When germanium occupying the carbon site at a single Shockley fault with (3,1) stacking on the (0001) plane of silicon carbide (SiC) in P6_3mc (4H polytype, Zhdanov notation read towards the Si face, charge state 0) is calculated with r2SCAN (VASP), the Bader charge on Ge at the site closest to the fault plane is -1.9 e, the minimum Ge–Si separation for the site nearest the fault plane is 2.162 Å, the off-center displacement of Ge at the site closest to the fault plane is 0.02 Å, the Q_Bader(Ge), far from the fault is -1.9 e, the distance from Ge to its nearest Si neighbor in the bulk-like region far from the fault is 2.163 Å and the Ge off-site displacement (far from the fault plane) is 0.02 Å. When a surface Ge atom (bonded to 4 Ge; level with the surface's top heavy atom; one of 3 alike) of bare Ge(111), with adatoms and rest atoms (2×2) is calculated with r2SCAN on r2SCAN+rVV10 geometries (remark: the real surface's full reconstruction is left out), the ground-state QTAIM charge of Ge is 0.14 e and the Bader atomic charge q(Ge) in the core-hole final state, hole charge counted is -0.09 e. When the N_{O}–As_{Ge} pair in tetragonal germanium dioxide (charge 0, atom: Ge with 1 N at 1.86 Å and 5 O at 1.90 to 1.96 Å, 1.9 Å from the defect) is calculated with r²SCAN, the Ge Bader charge q (ground state) is 2.53 e and the shift in the QTAIM atomic charge of Ge from its value in the defect-free crystal is -0.05 e. We ran r2SCAN on r2SCAN+rVV10 geometries on a surface Ge atom (bonded to Si and 3 Ge; 2.7 Å below the surface's top heavy atom; one of 3 alike) of Si0.5Ge0.5(100) with OH and H coadsorbed at the Si and Ge sites, respectively, of every dimer, on alternate sides of the row (remark: one random arrangement of the alloy) and found that its ground-state QTAIM charge of Ge is -0.15 e and its Bader atomic charge q(Ge) in the core-hole final state, hole charge counted is -0.61 e.